{"formula": "Ca₃MgSe₄", "sg": "P4/mmm", "xc": "Boltzmann equation in r2SCAN", "average relative linewidth ⟨Γ/ω⟩ at room temperature from the r2SCAN phonon Boltzmann equation [%]": 21.50}
{"formula": "Hg₂ZnSe₃", "sg": "Cc", "xc": "Boltzmann equation in r2SCAN+rVV10", "average relative linewidth ⟨Γ/ω⟩ at room temperature from the r2SCAN phonon Boltzmann equation [%]": 8.09}
{"formula": "In₂Te", "sg": "P3̄m1", "xc": "Boltzmann equation in r2SCAN+rVV10", "average relative linewidth ⟨Γ/ω⟩ at room temperature from the r2SCAN phonon Boltzmann equation [%]": 6.53}
{"formula": "BaPbHf₂O₆", "sg": "R3", "case": "temperature: 300", "xc": "Boltzmann equation in r2SCAN", "average relative linewidth ⟨Γ/ω⟩ at room temperature from the r2SCAN phonon Boltzmann equation [%]": 9.29}